DFT (LDA) predicts that SrMnSn3 (Pm-3m) (remark: not the ground state) has a net spin moment of 0.00 μ_B/atom.